According to r²SCAN, La2Ir3PdAl4 [P-4m2] has a lattice parameter along the a axis of 4.269 Å and a unit-cell parameter c of 10.43 Å.
According to r²SCAN, Bi at a substitutional site (Bi_Pt) in fcc platinum (1 in every 27 substituted) has a lattice parameter along the a axis of 3.967 Å, a mean dopant-site bond length (CN = 12) of 2.830 Å and a relative change in volume per atom of 2.053 %.
According to r²SCAN, SrPtZn [Pnma] has a lattice parameter along the a axis of 7.427 Å, a unit-cell parameter b of 4.479 Å and a unit-cell parameter c of 7.846 Å.
At the r²SCAN level, ZrFe3B2 [P6/mmm] shows a lattice parameter along the a axis of 4.777 Å and a unit-cell parameter c of 3.245 Å.
According to r²SCAN, Sr3MgIn2 [P4/mmm] has a lattice parameter along the a axis of 4.128 Å, a unit-cell parameter c of 12.15 Å, a density ρ of 4.143 g/cm^3, a mean NN distance of 3.531 Å and a minimum interatomic distance of 3.509 Å.
According to r²SCAN, Y6Ag6Al15Ge [P1] has a lattice parameter along the a axis of 8.277 Å, a unit-cell parameter b of 8.307 Å and a unit-cell parameter c of 8.712 Å.
According to r²SCAN, a Cl-for-C substitution (Cl_C) in TaMo3CN3 [P3m1] (1 in every 4 substituted) has a lattice parameter along the a axis of 2.905 Å, a unit-cell parameter c of 11.59 Å, a mean dopant-site bond length (CN = 6) of 2.345 Å and a relative change in volume per atom of 2.499 %.
At the r²SCAN level, a Fe-for-Ir substitution (Fe_Ir) in D019 WIr3 [P63/mmc] (1 in every 18 substituted) shows a lattice parameter along the a axis of 5.496 Å, a unit-cell parameter c of 4.386 Å, a mean dopant-site bond length (CN = 12) of 2.709 Å and a relative change in volume per atom of -0.642 %.
According to r²SCAN, BaSr2Ag6 [P6/mmm] has a lattice parameter along the a axis of 8.288 Å and a unit-cell parameter c of 4.195 Å.
According to r2SCAN+D3(BJ), an Al-for-Se substitution (Al_Se) (site 2 of 3) in HfSe3 (hafnium triselenide) [P21/m] (1 in every 24 substituted) has a lattice parameter along the a axis of 5.268 Å, a unit-cell parameter b of 3.724 Å, a unit-cell parameter c of 9.339 Å, a mean distance between the dopant and the closest atom of 2.361 Å and a relative change in volume per atom of -2.988 %.
At the r²SCAN level, a Cd-for-Al substitution (Cd_Al) (next to 6 Ni) in ZrNiCuAl [P-3m1] (1 in every 8 substituted) shows a lattice parameter along the a axis of 4.168 Å, a unit-cell parameter c of 8.006 Å, a mean dopant-site bond length (CN = 6) of 2.587 Å and a relative change in volume per atom of 1.165 %.
According to r²SCAN, an In-for-Hg substitution (In_Hg) in Cd3HgTe4 [Amm2] (1 in every 4 substituted) has a lattice parameter along the a axis of 4.688 Å, a unit-cell parameter b of 9.305 Å, a unit-cell parameter c of 13.10 Å, a mean dopant-site bond length (CN = 4) of 2.906 Å and a relative change in volume per atom of 1.079 %.
According to r²SCAN, Cd substituting for Al in Ac2VAlO6 [Fm-3m] (1 in 4) has a lattice parameter along the a axis of 7.921 Å, a mean dopant-site bond length (CN = 6) of 2.130 Å and a relative change in volume per atom of 3.675 %.
According to r²SCAN, Sc4RhPd3 [P4/mmm] has a lattice parameter along the a axis of 3.233 Å and a unit-cell parameter c of 13.42 Å.
At the r²SCAN level, In substituting for Al in VMoMnFeAl [R3m] (1 in 7) shows a lattice parameter along the a axis of 4.095 Å, a unit-cell parameter c of 13.02 Å, a mean dopant-site bond length (CN = 14) of 2.748 Å and a relative change in volume per atom of 1.370 %.
At the r²SCAN level, La2Ni3IrGe4 [P4mm] shows a lattice parameter along the a axis of 4.250 Å and a unit-cell parameter c of 9.748 Å.
According to r²SCAN, GaAl5P5As [P3m1] has a lattice parameter along the a axis of 3.895 Å and a unit-cell parameter c of 19.08 Å.
According to r²SCAN, MgAl4O7 [C2/c] has a lattice parameter along the a axis of 12.33 Å, a unit-cell parameter b of 8.648 Å and a unit-cell parameter c of 5.272 Å.
According to r²SCAN, W4C3 [I4/mmm] has a lattice parameter along the a axis of 4.319 Å and a unit-cell parameter c of 8.473 Å.
At the r²SCAN level, an Ag-for-Rh substitution (Ag_Rh) in BaRhIrSn2 [P4/nmm] (10% Ag doping) shows a lattice parameter along the a axis of 4.706 Å, a unit-cell parameter c of 10.61 Å, a mean dopant-site bond length (CN = 4) of 2.760 Å and a relative change in volume per atom of 0.758 %.
According to r²SCAN, a Cd-for-Ge substitution (Cd_Ge) in beta-molybdenum digermanide (10% Cd doping) has a lattice parameter along the a axis of 3.328 Å, a unit-cell parameter c of 8.372 Å, a mean dopant-site bond length (CN = 10) of 2.797 Å and a relative change in volume per atom of 2.747 %.
At the r²SCAN level, a Ni-for-Ge substitution (Ni_Ge) in zinc metagermanate ilmenite (1 in every 8 substituted) shows a lattice parameter along the a axis of 4.956 Å, a unit-cell parameter c of 13.83 Å, a mean dopant-site bond length (CN = 6) of 1.880 Å and a relative change in volume per atom of -0.607 %.
At the r²SCAN level, TaRuRh2 [P4/mmm] shows a lattice parameter along the a axis of 3.848 Å and a unit-cell parameter c of 3.900 Å.
According to r²SCAN, La2AgAu3Sn4 [P-4m2] has a lattice parameter along the a axis of 4.644 Å and a unit-cell parameter c of 11.36 Å.
According to r²SCAN, Ni substituting for Co in PtCoO2 [R-3m] (25% Ni) has a lattice parameter along the a axis of 2.829 Å, a unit-cell parameter c of 17.89 Å, a mean dopant-site bond length (CN = 6) of 1.952 Å and a relative change in volume per atom of 0.994 %.
According to PBEsol, a Cr-for-Fe substitution (Cr_Fe) (site 4 of 4) in Fe13Ge3 [Pm-3m] (3.85% Cr doping) (remark: doubtful) has a lattice parameter along the a axis of 5.629 Å, a mean dopant-site bond length (CN = 8) of 2.463 Å and a relative change in volume per atom of 0.106 %.
According to r²SCAN, Ti3Co2Cu3 [P-62m] has a lattice parameter along the a axis of 6.539 Å, a unit-cell parameter c of 2.853 Å, a density ρ of 7.105 g/cm^3, a mean NN distance of 2.462 Å and a minimum interatomic distance of 2.424 Å.
According to r²SCAN, magnetite (ferroferric oxide) has a lattice parameter along the a axis of 8.451 Å. As measured, it has a = 8.396 Å (spinel, powder, crystallite size 95 nm, X-ray diffraction).
At the HSE06 level, an Au-for-Ge substitution (Au_Ge) in post-perovskite magnesium metagermanate (1 in every 6 substituted) shows a lattice parameter along the a axis of 2.868 Å, a unit-cell parameter b of 9.480 Å, a unit-cell parameter c of 6.997 Å, a mean dopant-site bond length (CN = 6) of 2.060 Å and a relative change in volume per atom of 4.871 %.
At the r²SCAN level, an In-for-Cd substitution (In_Cd) (site 2 of 5) in Cd5ZnS5Te [Cm] (10% In doping) shows a lattice parameter along the a axis of 15.49 Å, a unit-cell parameter b of 4.199 Å, a unit-cell parameter c of 9.998 Å and a relative change in volume per atom of 1.442 %.
At the r²SCAN level, Cd substituting for In (site 4 of 5) in In5GaP2Sb4 [Pmm2] (1 in 10) shows a lattice parameter along the a axis of 4.356 Å, a unit-cell parameter b of 4.412 Å, a unit-cell parameter c of 19.12 Å, a mean dopant-site bond length (CN = 4) of 2.778 Å and a relative change in volume per atom of -0.537 %.
According to r2SCAN+rVV10, a W-for-Mo substitution (W_Mo) (site 1 of 3) in Mo3VS3Te5 [P1] (1 in every 6 substituted) has a lattice parameter along the a axis of 3.401 Å, a unit-cell parameter b of 5.901 Å, a unit-cell parameter c of 13.85 Å, a mean dopant-site bond length (CN = 6) of 2.574 Å and a relative change in volume per atom of 0.076 %.